Simulation summary

compound  space group  case  method  result
Ti6NbAl5  Cmmm  -  r²SCAN  distance from Ti to its farthest first-shell neighbor 3.328 angstrom
monoclinic ordered Zr₀.₅Ti₀.₅N  C2/m  [100] axis strained uniaxially by -1.5%  r²SCAN  distance from Ti to its farthest first-shell neighbor 2.281 angstrom; average lateral strain 0.411 %